With RPBE//rev-vdW-DF2, we obtain for the reaction (CH3)3CNH2* → CH3C(CH2)(CH3)NH2* + H* on Mo(110) precovered with 1.1 PhMe per nm² (1.75 nm² cell) an Ea from the adsorbed reactant of 0.95 eV.

With RPBE, we obtain for W at the coincidence interface of Ru(0001) with β-Si3N4(0001) (one solute atom per 1.58 nm², matched at 25:3 surface cells, rotated by 30°, Si3N4 strained by 2.6% and 2.6%) (remark: the same calculation in r2SCAN missed its lab check; an idealized interface, with no sites tried inside the Si3N4; the fracture surfaces are metastable; includes a transfer of charge that parted faces wouldn't have) a ΔW_sep per solute atom (Rice-Wang), solute on the Si3N4 fracture surface, negative for embrittlement of 2.64 eV.

Calculations on the sodium-silver pair (Na_Cd–Ag_Cd) in cadmium telluride (charge 0, Cs symmetry, local vibrational mode: the 2nd highest of 4 found about its light atoms, mostly of atoms other than the defect's Na) with PBEsol at r2SCAN's lattice (remark: may lie within the host's longitudinal optical band) yield a harmonic wavenumber for a supercell of 64 lattice sites with single-k-point sampling of 168 cm-1.

Calculations on polar o-HfO2 co-doped with cation-site Al (6.25%) and anion-site H (3.12%) (unstressed, one Hf30Al2O62H2 SQS, uniform polarization inversion, polar → tetragonal → reversed polar) with PBEsol (remark: not checked against measurements; the tetragonal structure is distorted) yield a barrier height for polarization switching of 69.3 meV per formula unit, a total energy change on polarization reversal with the dopant configuration frozen of 34.2 meV per formula unit and a half of the polarisation reversal 2P_s along the c-axis of 50.1 μC/cm².